Calculated properties

Crystal	Space group	System	Functional	Remark	Result
adsorbed Si₃H₈ on CoSi(100) (mixed Co/Si termination, Cl precoverage 8.5 nm⁻²)	-	in-plane cell area 1.17 nm²	r2SCAN+rVV10//rev-vdW-DF2	the same calculation in rev-vdW-DF2 missed its lab check on clean surfaces; the surface itself rearranges; it may split as it lands; an adsorbate has partly split; an adsorbed state may be short-lived; the slab's lower magnetic state isn't used; it binds differently on the clean surface	change in adsorption energy relative to the clean surface (positive = weaker binding) 3.61 eV
hydroxylated m-HfO₂(001) slab with 7.6 bridge-bonded OH per nm² of surface	-	C atom (in C8H26N4Zr; bonded to 3 H and N; one of 8 alike) of reacted Zr(NMe2)4 (turned into C8H26N4Zr (with H2 from the slab, on O)), at a coverage of 0.95/nm²	r2SCAN ΔSCF on r2SCAN+rVV10 geometries	its lab check passed, but had no case like this; other products may be lower	EB(C 1s) (adsorbate-free surface E_vac = 0, calibrated to one experimental line) 291.28 eV
amorphous InGaZnO_x (In/Ga/Zn molar ratio 10/1/1)	-	In atom (bonded to 6 O; 3.41 Å from the defect) at interstitial H (charge -1; as H on metal; nearest metals Zn at 1.8 Å, In at 1.9 Å, In at 2.9 Å, In at 3.3 Å and In at 3.4 Å)	r²SCAN	not checked against measurements; a learned potential made the glass; the structure isn't a minimum in HSE06; usually not the lowest form at this charge; without the cell's charged background, about 0.2 eV higher per unit of positive charge; with the core hole its sign may differ	ΔEB(In 1s, initial state) with respect to the pristine-film In average 0.19 eV; defect-induced initial-state shift in the In 1s binding energy of the same atom 0.04 eV
rutile (TiO₂)	-	Mn on the Ti site, net magnetization 4 μB (q = +1), 3 μB (q = 0)	HSE06 + one-dimensional multiphonon theory	the same atoms are lower as another defect; depends on the cell's size; the host also self-traps holes; from an extrapolated curve; such values missed their lab check badly, and real capture can be far faster	direct NMP hole capture cross section, 300 K, charge state 0 6.7e-16 cm²; direct NMP hole capture cross section, 150 K, charge state 0 4.8e-17 cm²; direct NMP hole capture cross section, 450 K, charge state 0 2.1e-15 cm²; Cp (300 K, direct multiphonon capture, defect charge q = 0 before capture) 4.8e-09 cm³/s; local Arrhenius activation energy of the cross-section for capturing a hole at charge 0, near 300 K 0.08 eV
S on As's site with added H near the interface of Al2O3 on As-terminated In0.5Ga0.5As(001)	-	top interface Al₂O₃/In₀.₅Ga₀.₅As(001) with As termination, no. 1, 4.0 Å on the In₀.₅Ga₀.₅As side	HSE	one site in one model; its depth differs with its charge	total spin magnetization in charge state +2 0.00 μ_B
W substituting for Sc at the Σ11 (113)[1-10] symmetric tilt grain boundary of L1₂ Al₃Sc	-	boundary loaded with 0.9 solute atoms per nm²	r²SCAN	not checked against measurements	E_seg at the most stable site vs. the same site type in bulk Al₃Sc (negative if bound) -0.88 eV
amorphous InGaZnO_x (In/Ga/Zn molar ratio 1/4/1)	-	Ga atom (bonded to 4 O at 1.83 to 1.87 Å) (the 2nd highest in coupling of 3 such), sample 6, generated by quenching, no defect introduced	HSE06 on r2SCAN geometries	such values missed their lab check; a learned potential made the glass	⁷¹Ga C_Q -15.7 MHz
(111) surface of CdF₂	-	reaction Cd* + F* + Hacac(g) → Cd(acac)* + HF(g) at a top Cd atom (originally bonded to 7 F), surface area of 1.50 nm² per cell	r2SCAN+rVV10	not checked against measurements	energy of reaction for ligand uptake -0.04 eV
Si₀.₅Ge₀.₅(100)-(2×1):Cl with one Cl per dimer atom	-	F atom (bonded to Si of the surface; F-surface Si 1.61 Å) of reacted F2 (split into 2 × F (on Si)), at a coverage of 0.82/nm²	HSE06 ΔSCF on r2SCAN+rVV10 geometries	one random arrangement of the alloy; other products may be lower	EB(F 1s) (adsorbate-free surface E_vac = 0, calibrated to one experimental line) 691.08 eV
the reaction 17/8 Mo5Si3(s) + Mo(PF3)6(g) → 15/8 Mo3Si(s) + 6 MoP(s) + 9/2 SiF4(g)	-	-	RPBE//rev-vdW-DF2	this method missed its lab check, putting depositions too far uphill	ΔE_rxn (electronic) -15.41 eV; free energy change of the reaction at 200 °C, 1 bar of each gas -17.76 eV; free energy change of the reaction at 300 °C, 1 bar of each gas -18.20 eV; free energy change of the reaction at 400 °C, 1 bar of each gas -18.63 eV
free-standing (101) slab of tetragonal (P42/nmc) HfO₂ with 6 cation layers	-	3.6 × 3.6 × 5.2 Å cell setting, bare surfaces, 2 Hf replaced by Lu in the 2nd cation layer and 1 O removed from the slab per 45 Å² cell	one-shot HSE06 on r2SCAN+rVV10 orbitals and geometries	the same calculation in r2SCAN+rVV10 missed its lab check; the doped film is only metastable; includes the doped film's leaving its phase with the dopants in the middle	segregation energy per Lu atom from the film center, negative if favored -0.053 eV per Lu
a-SiO₂ (4.1 OH/nm²)	-	O atom (in C2H7O3Si; bonded to C and Si; accepting an H bond from O) of the adsorbed product of the step O-Si(OMe)3* + H2O → O-Si(OH)(OMe)2* + MeOH (earlier: Si(OMe)4 binds at O-H and loses OMe as MeOH), at a coverage of 0.69/nm²	r2SCAN on r2SCAN+rVV10 geometries	one small patch, and a learned potential made the glass; the surface is metastable, as it has a lower form; the product may have lower forms	Bader atomic charge q(O) in the electronic ground state -1.38 e; net Bader charge of the core-ionized oxygen atom, core-hole charge included -0.78 e; number of electrons gained by the adsorbate on core-hole formation from Bader analysis, which overestimates the charge transfer 0.11
Ge(100)-p(2×2) (clean, buckled dimers)	-	band of the antisymmetric C-H stretch of CH3 bonded to C (7 modes per cell) at the reacting site after the step Hf(NEtMe)4 → Hf(NEtMe)3* + NEtMe*, in-plane cell area of 1.3 nm²	rev-vdW-DF2	the product may have lower forms	intensity-weighted mean harmonic frequency 3005 1/cm
HfSiO4	I41/amd	Si on Hf's site next to a vacancy of Hf, in its lowest form at each charge	DD-r2SCAN	not checked against measurements	P_min (q = -2, EF at VBM), lowest principal value of the elastic dipole tensor Pij (P > 0 for expansion) 1.8 eV; intermediate principal value of the elastic dipole tensor (positive = expansive) for charge state -2, Fermi level at the VBM 12.3 eV; largest principal value of the elastic dipole tensor in charge state -2 with the Fermi level at the VBM (positive for lattice expansion) 26.0 eV
amorphous indium-zinc oxide (1:3 In:Zn)	-	Zn atom (with a share of the trapped electrons; neighbours O at 2.00, 2.09 and 2.14 Å; nearest metal Zn at 2.47 Å; 1.85 Å from the defect) at an O vacancy holding one H (charge -1; as H on metal; the missing O was bonded to 1 In and 3 Zn; nearest metals Zn at 1.5 Å, Zn at 1.9 Å, In at 2.2 Å, Zn at 2.7 Å and Zn at 2.9 Å)	HSE06 ΔSCF on r2SCAN geometries	not checked against measurements; a learned potential made the glass; it may ionize in a larger cell; metals trap two of the electrons, and in HSE06 such forms are almost never as stable as charge +1; without the cell's charged background, about 0.2 eV higher per unit of positive charge	core-electron binding energy shift ΔCEBE of Zn 2p from the Zn mean in the defect-free film 0.08 eV
freestanding rutile-type GeO₂ (P42/mnm) nanosheet with (101) faces and a thickness of 6 cation layers	-	2×1 supercell of 46 Å², on each face 1 O sites each replaced by 2 Cl	one-shot HSE06 on r2SCAN+rVV10 orbitals and geometries	not checked against measurements; the k-mesh can miss a band edge	ionisation potential referenced to the higher of the two faces' vacuum levels 8.79 eV; ionisation energy on the lower-vacuum-level side 8.75 eV; depth of the conduction band minimum below the higher of the two surface vacuum levels 5.58 eV; EA (lower-vacuum-level face) 5.54 eV; computed bandgap energy (counting any surface states) 3.21 eV
clean Ru(0001) surface	-	C atom (in C2H6N; bonded to 3 H and N; one of 2 alike) of the adsorbed product of the step Hf(NMe2)4 → Hf(NMe2)3* + NMe2*, at a coverage of 0.99/nm²	r2SCAN ΔSCF on r2SCAN+rVV10 geometries	not checked against measurements; the product may have lower forms	core-level C 1s binding-energy shift (relative to C bonded to 3 H and N in gaseous Hf(NMe2)4, a mean over 8 such atoms, after adding the adsorbate-free surface's work function) -0.59 eV; initial-state part of the C 1s shift (relative to C bonded to 3 H and N in gaseous Hf(NMe2)4, a mean over 8 such atoms, after adding the adsorbate-free surface's work function) 1.89 eV; final-state (screening) part of the C 1s shift (relative to C bonded to 3 H and N in gaseous Hf(NMe2)4, a mean over 8 such atoms, after adding the adsorbate-free surface's work function) -2.48 eV
nearest-neighbor C_S–C_S pair on opposite sides of a free-standing 2H-MoS₂ monolayer	-	-	HSE	a charge is only barely stable	stable charge state, max. 0.00 e; stable charge state, min. -2 e
amorphous InGaZnO_x (In/Ga/Zn molar ratio 1/1/2)	-	Zn atom (bonded to 4 O; 3.89 Å from the defect) at an O vacancy holding one H (charge +1; as H on metal; the missing O was bonded to 1 In and 2 Zn; nearest metals Zn at 1.9 Å, Zn at 1.9 Å, In at 2.8 Å, Ga at 3.2 Å and Ga at 3.4 Å)	LAK on r2SCAN geometries	such values missed their lab check; a learned potential made the glass	zinc-67 quadrupolar coupling C_Q 31.7 MHz
AlN	-	C–C defect pair (C_{N}–C_{N}), q = +3, S = 1/2, approximate Cs symmetry	PBEsol on HSE06 geometries	-	total net spin on aluminum atoms 0.27 electrons; total net spin on carbon atoms 0.58 electrons; total net spin on nitrogen atoms 0.15 electrons
bare Rh(111)	-	band of the antisymmetric B-F stretch of F bonded to B (one mode per cell) at the reacting site before the step F* + BF2* → BF3 (earlier: BF3 dissociates at its bond to F), 1.0 nm² cell	GGA-PBEsol	-	mean bond length ⟨r⟩ of the stretching bonds 1.351 Å
the gas-phase dissociative electron attachment e⁻ + BMe2(NEt2) → BMe(NEt2) + CH3⁻	-	-	CCSD(T)//ωB97X-D3(BJ)	not checked against measurements	minimum energy thermochemically required for the reaction at 0 K 4.30 eV
bare bixbyite In2O3(111)	-	O atom (bonded to C, and to 2 In of the surface) of intact adsorbed HCOOH, coverage 0.56 per nm²	r2SCAN ΔSCF on r2SCAN+rVV10 geometries	at best metastable, as a reacted form is lower; a bond of the surface opens	EB(O 1s) (adsorbate-free surface E_vac = 0, calibrated to one experimental line) 535.82 eV; EB(O 1s) − EB(substrate O 1s) 0.88 eV; O 1s XPS shift due to initial-state effects, measured from the substrate's own peak 0.08 eV; final-state component of the O 1s CLS (referenced to the substrate line) 0.80 eV
monoclinic ZrO₂	-	Sc on the Zr site, net magnetization 1 μB (q = 0), 0 μB (q = -1)	HISS	the same atoms are lower as another defect; from an extrapolated curve; such barriers missed their lab check, and real ones can be far lower	non-radiative electron-capture barrier by Marcus theory, starting from charge state 0 2.17 eV
Ir(111)-(2×2)-O (θ = 1/4, fcc sites)	-	C atom (bonded to 3 H and C; one of 2 alike) of intact adsorbed SiH3(NEt2), at a coverage of 0.98/nm²	RPBE ΔSCF on r2SCAN+rVV10 geometries	its lab check passed, but had no case like this; at best metastable, as a reacted form is lower	EB(C 1s) (EF = 0, calibrated to one experimental line) 284.22 eV
amorphous In-Ga-Zn oxide (In:Ga:Zn = 1:3:6)	-	Zn atom (bonded to 4 O and 1 H; to 4 O without the defect; 1.76 Å from the defect) at interstitial H (charge -1; as H on metal; nearest metals Zn at 1.7 Å, Zn at 1.8 Å, Zn at 1.9 Å, Zn at 2.4 Å and Ga at 3.1 Å)	r²SCAN	such values missed their lab check; a learned potential made the glass; usually not the lowest form at this charge; includes a lasting rearrangement of the glass	zinc-67 quadrupolar coupling C_Q -9.5 MHz; quadrupole asymmetry parameter η 0.86
clean W(110) surface	-	band of the in-plane vibration of H bonded to three W (the lower in wavenumber of 2 such; 2 modes per cell) at the reacting site after the step aniline → NHPh* + H* (aniline dissociates at a bond to H), in-plane cell area of 1.1 nm²	r2SCAN+rVV10	not checked against measurements; the product may have lower forms	infrared intensity I⊥ (per cell, field perpendicular to the surface plane) 0.0 km/mol
the gas-phase abstraction RhH(CO)4 + O → Rh(CO)4 + OH	-	-	PW6B95-D3(BJ)//ωB97X-D3(BJ)	the same calculation in ωB97M-V missed its lab check on activation energies; a lower saddle may exist	enthalpy of activation at 298 K (triplet pathway, from separated reactants) -9.0 kJ mol⁻¹
wurtzite AlN with 4.17% Be and 4.17% Si on the cation sublattice	-	fully relaxed, one Al₄₄Be₂Si₂N₄₈ SQS, uniform switching through the layered hexagonal (P6_3/mmc) structure	GGA-PBEsol	not checked against measurements	ΔEsw (switching barrier) 206.9 meV per formula unit; energy of the switched state relative to the initial state, with the dopant sites unchanged -0.7 meV per formula unit; half of the polarisation reversal 2P_s along the c-axis 135.5 μC/cm²
all-amorphous HfO₂-on-In₃GaZn₂O₈ stack	-	added O atom (bonded to 1 O at 1.45 Å, 1 Zn at 2.12 Å and 1 Hf at 2.21 Å; 1.0 Å into the amorphous HfO2 from the interface) at interstitial O (charge 0; 1.0 Å into the amorphous HfO2 from the interface) in a stack	r2SCAN ΔSCF on HSE06 geometries	atoms' shifts narrowly missed their lab check; one small model of the interface	ΔBE(O 1s) vs. the interior mean of defect-free amorphous HfO₂ 1.70 eV
elementary step Al(N(CH₃)₂)2(C5H5)* → Al(N(CH₃)₂)2* + C5H5* over RhAl(110) with mixed Al/Rh termination	-	-	harmonic transition-state theory on RPBE//rev-vdW-DF2	an adsorbate's ring lies on the surface, and has nearly left its metal; an earlier saddle may be higher	log10(k1/s⁻¹), forward step, T = 200 °C 13.0; log10(k1/s⁻¹), forward step, T = 300 °C 13.1; log10(k1/s⁻¹), forward step, T = 400 °C 13.1
SiO₂ on Si₀.₇₅Ge₀.₂₅(001) with the in-plane lattice parameter of the Si₀.₇₅Ge₀.₂₅ fixed to that of Si	-	Si dangling bond (backed by two Si and one Ge, a model of the Pb1 centre) with B in place of the Si near the interface, distance from interface 1 into the Si₀.₇₅Ge₀.₂₅: 1.0 Å	HISS	one site in one model; not checked against measurements	passivation reaction energy (negative if exothermic) exchanging atoms with α-rhombohedral B and Si (Fermi level at mid-gap of Si0.75Ge0.25) 0.10 eV